Computed values

* Ta3CN2 in Pmm2, no. 25, uniaxially strained by -2.4% along [100], zero transverse strain: PET-OMAD-S (machine-learned potential) E_strain 13.82 meV atom⁻¹, uniaxial tensile stress (negative in compression) -16.52 GPa
* Mg4VN4 in P-43m, -2.4% biaxial strain in the (110) plane: PET-OMat-S (machine-learned potential) E_strain 11.27 meV atom⁻¹, average of the two in-plane principal stresses (tension taken as positive) -6.233 GPa
* PdCo3 in R-3m, no. 166, ε_biax = -1% in the (0001) plane: PET-OMat-S (machine-learned potential) E_strain 3.263 meV atom⁻¹, average of the two in-plane principal stresses (tension taken as positive) -4.394 GPa
* ordered W0.25Mo0.75S1.25Se0.75 in Pm, no. 6, [010] axis strained uniaxially by +3%: PBE+D3(BJ) E_strain 9.512 meV atom⁻¹, uniaxial tensile stress (negative in compression) 5.391 GPa
* Hf2InLiO6 in R3, no. 146, [0001] axis strained uniaxially by -2%: WC E_strain 2.517 meV atom⁻¹, uniaxial tensile stress (negative in compression) -3.029 GPa
* Sr2ZnBi2 in Ibam, +1.2% uniaxial strain along [001]: PBE E_strain 0.643 meV atom⁻¹, uniaxial tensile stress (negative in compression) 0.529 GPa
* ordered Hf0.5Zr0.25Ti0.25N in Cm, no. 8, biaxially strained by +1.6% in the (001) plane, cell otherwise fixed: PET-OMat-S (machine-learned potential) E_strain 10.05 meV atom⁻¹, average of the two in-plane principal stresses (tension taken as positive) 8.585 GPa
* zincite (zinc oxide), ε_biax = +0.75% in the (0001) plane: PBE+D3(BJ) E_strain 0.750 meV atom⁻¹, average of the two in-plane principal stresses (tension taken as positive) 1.520 GPa